First-principles data

Sr2InF7 (Pnma)
functional: r2SCAN
density: 5.01 g cm⁻³
crystal binding energy relative to isolated atoms: 4.87 eV atom⁻¹

HfMo3O6 (R-3)
functional: r2SCAN
density: 7.04 g cm⁻³
crystal binding energy relative to isolated atoms: 6.33 eV atom⁻¹

GeTaO4 (Pmmn)
functional: r2SCAN
density: 6.65 g cm⁻³
E_compound − E_competing phases: 46 meV atom⁻¹
crystal binding energy relative to isolated atoms: 6.30 eV atom⁻¹

Ca5Ti3Se11 (P1), nonmagnetic calculation
functional: r2SCAN
density: 4.09 g cm⁻³
crystal binding energy relative to isolated atoms: 4.50 eV atom⁻¹
Fermi-level density of states: 0.171 per eV per atom

CoO (P6_3/mmc)
functional: r2SCAN+U
density: 6.39 g cm⁻³
observed: CoO (NaCl structure, Fm-3m): density = 6.438 g/cm³

Ca3ZrO5 (C2/m)
functional: r2SCAN
density: 3.61 g cm⁻³
E_compound − E_competing phases: 62 meV atom⁻¹

AgZn5C3 (Pmc2_1)
functional: r2SCAN
density: 6.58 g cm⁻³
E_compound − E_competing phases: 35 meV atom⁻¹
crystal binding energy relative to isolated atoms: 3.66 eV atom⁻¹
Fermi-level density of states: 0.13 per eV per atom

MnGaSi (P4/mmm)
functional: r2SCAN
density: 6.08 g cm⁻³
E_compound − E_competing phases: 74 meV atom⁻¹
crystal binding energy relative to isolated atoms: 3.73 eV atom⁻¹
Fermi-level density of states: 0.35 per eV per atom

Rh3SbTe5 (Pnma)
functional: r2SCAN+rVV10
density: 8.40 g cm⁻³
E_compound − E_competing phases: 8 meV atom⁻¹
crystal binding energy relative to isolated atoms: 4.14 eV atom⁻¹
Fermi-level density of states: 0.28 per eV per atom

BaRh2Si2 (P2_1/c)
functional: r2SCAN
density: 6.49 g cm⁻³
E_compound − E_competing phases: -111 meV atom⁻¹
crystal binding energy relative to isolated atoms: 5.41 eV atom⁻¹
Fermi-level density of states: 0.32 per eV per atom

Li2Cr2[BO2(OH)]3(BO3) (P1)
functional: r2SCAN+U
density: 3.04 g cm⁻³
E_compound − E_competing phases: 118 meV atom⁻¹

CuIrO2 (Cm), no spin
functional: r2SCAN
density: 10.53 g cm⁻³
crystal binding energy relative to isolated atoms: 4.79 eV atom⁻¹
Fermi-level density of states: 0.557 per eV per atom

Ni3CuAl4 (P4/mmm)
functional: r2SCAN
density: 6.01 g cm⁻³
E_compound − E_competing phases: 11 meV atom⁻¹
crystal binding energy relative to isolated atoms: 4.60 eV atom⁻¹
Fermi-level density of states: 0.31 per eV per atom

PmScSiO5 (P2_1/c)
functional: r2SCAN
density: 4.62 g cm⁻³
E_compound − E_competing phases: 31 meV atom⁻¹

A-site-ordered perovskite BaLaCo2O6 (P4/mmm)
functional: r2SCAN
density: 7.03 g cm⁻³
E_compound − E_competing phases: 85 meV atom⁻¹
crystal binding energy relative to isolated atoms: 5.47 eV atom⁻¹
Fermi-level density of states: 0.38 per eV per atom

Mg7MnV2O10 (C2/m)
functional: r2SCAN+U
density: 4.20 g cm⁻³
E_compound − E_competing phases: 23 meV atom⁻¹